Computed values

[r²SCAN+rVV10] tetragonal La2MgSb4 (P-4m2): minimum magnesium–antimony bond distance d_min = 2.85 angstrom, distance between nearest antimony atoms = 3.06 angstrom, minimum lanthanum–antimony bond distance d_min = 3.28 angstrom
[r2SCAN] tetragonal AuHf2Ir2 (P4/mbm): minimum hafnium–iridium bond distance d_min = 2.68 angstrom, minimum iridium–gold bond distance d_min = 2.95 angstrom
[r2SCAN] monoclinic As2Pd8Sn (C2/m): minimum palladium–arsenic bond distance d_min = 2.42 angstrom, minimum palladium–tin bond distance d_min = 2.70 angstrom
[r2SCAN] triclinic Al4Ga7Zn (P-1): minimum zinc–gallium bond distance d_min = 2.81 angstrom, minimum gallium–aluminum bond distance d_min = 2.82 angstrom, distance between nearest gallium atoms = 2.82 angstrom
[r2SCAN] tetragonal AgTi5Zn4 (P4/mmm): minimum titanium–zinc bond distance d_min = 2.76 angstrom, distance between nearest silver atoms = 2.83 angstrom
[r2SCAN] tetragonal Al4Rh5Sc (P4/mmm): minimum rhodium–aluminum bond distance d_min = 2.57 angstrom, minimum scandium–rhodium bond distance d_min = 2.74 angstrom
[r2SCAN] orthorhombic BaO4ScY (Pnma): minimum scandium–oxygen bond distance d_min = 1.94 angstrom, minimum yttrium–oxygen bond distance d_min = 2.24 angstrom, minimum barium–oxygen bond distance d_min = 2.65 angstrom
[r2SCAN] triclinic Ga5Rh3 (P-1): minimum rhodium–gallium bond distance d_min = 2.44 angstrom
[r²SCAN+rVV10] triclinic Cl6CuFr (P-1): distance between nearest chlorine atoms = 2.07 angstrom, minimum copper–chlorine bond distance d_min = 2.16 angstrom, minimum francium–chlorine bond distance d_min = 3.52 angstrom
[r2SCAN] tetragonal FeLaN5Th2 (I4/mcm): minimum iron–nitrogen bond distance d_min = 1.84 angstrom, minimum thorium–nitrogen bond distance d_min = 2.37 angstrom, minimum lanthanum–nitrogen bond distance d_min = 2.82 angstrom
[r²SCAN+U+rVV10] monoclinic I4PbV (C2/m): minimum vanadium–iodine bond distance d_min = 2.89 angstrom, minimum lead–iodine bond distance d_min = 3.19 angstrom
[r²SCAN+rVV10] Ba2ScAs2 (Ibam): minimum scandium–arsenic bond distance d_min = 2.68 angstrom, minimum barium–arsenic bond distance d_min = 3.29 angstrom